Calculated properties

| compound | symmetry | case | method | result |
|---|---|---|---|---|
| MnFePt6 | P4/mmm | biaxial ε_∥ = +3%, (001) plane | PBE | volume 15.4 Å³ per atom |
| HfRuVN3 | I4mm | - | LDA | density of states within about 0.2 eV of the Fermi level 0.757 states/eV per atom; spin polarisation near the Fermi level 31.39 %; largest spin moment on one atom 0.503 μB |